DFT results

At the r2SCAN+rVV10 level, the β-BaO2H2(001)/triclinic HfZrO4(101) [baddeleyite (-101)] interface shows a work of separation per unit area of 1.35 J m-2, a smallest cross-interface atomic separation of 1.48 Å and an interface dipole potential step ΔV of -1.59 eV. According to r2SCAN+rVV10, Cmc21 ZrGeTe4(010) on P6322 SrTa4O11(11-20) has a work of separation per unit area of 0.39 J m-2. At the r2SCAN with HSE06 band edges level, AgZn on AlGaN2(0001) (remark: this method failed its lab check) shows an electron barrier height of 1.61 eV and a hole barrier height of 2.58 eV. At the r2SCAN+rVV10 with HSE06 band edges level, Sb(0001) on zinc blende-type BN(110) shows an electron barrier height of 1.99 eV. According to r2SCAN with HSE06 band edges, TiN on SiGe(001) (remark: this method failed its lab check) has an electron barrier height of 1.01 eV and a hole barrier height of 0.03 eV. At the r2SCAN+rVV10 level, the orthorhombic PtSi(101)/low-pressure Mg3BN3(10-10) interface shows a smallest cross-interface atomic separation of 1.87 Å and an interface dipole potential step ΔV of 1.91 eV. According to r2SCAN, Te_Si substitutional impurity at the NiSi(100)∥Si(111) interface (sheet concentration of 0.65×10¹⁴ atoms/cm²) (remark: an idealized interface; this method failed its lab check) has an electron barrier change due to interface doping, ΦBn(doped) − ΦBn(clean) of 0.01 eV. At the r2SCAN+rVV10 level, the cubic LaMg2(111)/InSe(0001) [P-6m2] interface (remark: this method failed a lab check: work of separation) shows a work of separation per unit area of 1.86 J m-2. According to r2SCAN, S_Si substitutional impurity at the WSi2(110)∥Si(001) interface (sheet concentration of 1.12×10¹⁴ atoms/cm²) (remark: an idealized interface; this method failed its lab check) has an electron SBH of 0.71 eV and a p-type Schottky barrier height of 0.07 eV. At the r2SCAN level, crystalline Ti3Mo/HfO2, with 7 O/nm² at the interface (remark: a learned potential made the glass) shows a metal work function after separation from the dielectric of 4.199 eV and a work of separation W_sep without relaxation of 2.970 J m-2. According to r2SCAN with HSE06's opening, the amorphous-SiO2/mostly crystalline HfO2 interface with an oxide layer of Ho at a dose of 3.6×10¹⁴ cations per cm² (remark: a learned potential made the glass; this method failed its lab check; 4f levels left out) has a calculated slab band gap of 5.038 eV. According to r2SCAN+rVV10, Fm-3m NbN(100) on R-3m PtCoO2(11-20) has a work of separation per unit area of 2.64 J m-2, a smallest cross-interface atomic separation of 1.98 Å and a work function difference (NbN minus PtCoO2) of -1.82 eV. At the r2SCAN+rVV10 level, the face-centered cubic Pt(111)/tetragonal SnO2(101) interface (remark: this method failed a lab check: work of separation) shows a work of separation per unit area of 2.29 J m-2. According to HSE06 + spin-orbit coupling, Si0.28125Ge0.71875/Si0.5625Ge0.4375 on Si(001) has a conduction-band edge of Si0.5625Ge0.4375 above that of Si0.28125Ge0.71875 of -0.112 eV, a valence-band edge of Si0.28125Ge0.71875 above that of Si0.5625Ge0.4375 of 0.298 eV, a calculated energy gap of Si0.28125Ge0.71875 of 0.630 eV and a calculated energy gap of Si0.5625Ge0.4375 of 0.816 eV. According to r2SCAN with HSE06 band edges, a film of Re on ZnO(0001) (remark: this method failed its lab check) has an electron barrier height of -1.08 eV and a hole barrier height of 3.58 eV. At the r2SCAN+rVV10 with HSE06 band edges level, the ZrSe2/PtSeTe vdW heterojunction (remark: unreliable, as it has next to no gap; this method failed a lab check: barrier for holes) shows a valence-band edge of PtSeTe above that of ZrSe2 of 0.950 eV. At the r2SCAN+rVV10 with HSE06 band edges level, P-4m2 CdZnTe2(112) [zincblende (110)] on Fm-3m RbI(110) shows a valence-band edge of CdZnTe2 above that of RbI of 1.26 eV and a conduction-band edge of CdZnTe2 above that of RbI of -1.82 eV. According to r2SCAN, a film of PtSi on Si(110), with interfacial C has an interfacial energy of 0.87 J m-2. At the r2SCAN+rVV10 level, GeS monolayer in contact with TaSe2 shows an ideal work of separation (unrelaxed) of 0.313 J m-2, a vertical separation dz at the interface of 3.216 Å, a work function Φ of the contact of 5.589 eV and a shift of the vacuum level caused by the 2D overlayer of -0.271 eV. At the r2SCAN+rVV10 level, bilayer FeTe (remark: this method failed a lab check: work of separation) shows a separation energy per unit area of 0.348 J m-2. At the r2SCAN level, a film of Ti2Ga on α-Ga2O3(0001) shows an interfacial energy of -1.78 J m-2. At the r2SCAN+rVV10 with HSE06 band edges level, cubic C(111) with a trigonal AgScSe2(10-10) overlayer shows a valence-band edge of AgScSe2 above that of C of 1.29 eV and a conduction-band edge of AgScSe2 above that of C of -2.66 eV. According to r2SCAN+rVV10, P42/mnm ZnF2(110) on P42/mnm GeO2(100) has a work of separation per unit area of 1.28 J m-2, a smallest cross-interface atomic separation of 1.83 Å and an interface dipole potential step ΔV of -0.12 eV. At the HSE06 with r2SCAN's spin-orbit shift level, the ZrSSe/SnS vdW heterojunction (remark: unreliable, as it has next to no gap) shows a calculated energy gap of SnS of 2.126 eV and a calculated energy gap of ZrSSe of 1.376 eV. At the HSE06 level, cubic GaN(110) with a SiC(110) [F-43m] overlayer shows a valence-band edge of SiC above that of GaN of 0.72 eV. As measured, the interface of SiC with GaN has a valence band offset of 1.02 eV (in size, on 6H-SiC, type-II). At the r2SCAN+rVV10 level, Cm InGa3N4(010) [wurtzite (11-20)] on Pmc21 InGaN2(100) [wurtzite (11-20)] shows a work of separation per unit area of 3.65 J m-2, a smallest cross-interface atomic separation of 1.98 Å and an interface dipole potential step ΔV of 0.64 eV. According to r2SCAN+rVV10, the delafossite PtCoO2(0001)/NaCl-type NaI(100) interface has a smallest cross-interface atomic separation of 2.62 Å and an interface dipole potential step ΔV of 2.70 eV. At the r2SCAN+rVV10 with HSE06 band edges level, Ir(111) on Zr-terminated SrZrO3(101) shows an electron barrier height of 2.48 eV. According to r2SCAN+rVV10, In(101) on Al2O3(11−20) (corundum structure) (remark: this method failed a lab check: a work of adhesion's change between two substrates) has an interface separation energy of 0.56 J m-2, a Wad (capped at 2γ_metal) of 0.56 J m-2 and a wetting angle of 86 °. In the lab, In on Al2O3 shows a work of adhesion of 0.245 J/m² (liquid metal, sessile drop). At the r2SCAN+rVV10 level, C2/m NbSb2(001) on P21/c HfO2(11-1) shows a smallest cross-interface atomic separation of 2.06 Å and an interface dipole potential step ΔV of -0.11 eV. At the r2SCAN+rVV10 level, the orthorhombic Y3Ge4(001)/cubic Xe(111) interface shows a smallest cross-interface atomic separation of 3.45 Å and an interface dipole potential step ΔV of 0.74 eV. At the r2SCAN+rVV10 level, the cubic MgAu(110)/cubic CoSi2(111) interface shows a work of separation per unit area of 2.28 J m-2, a smallest cross-interface atomic separation of 2.42 Å and a work function difference (MgAu minus CoSi2) of -1.05 eV.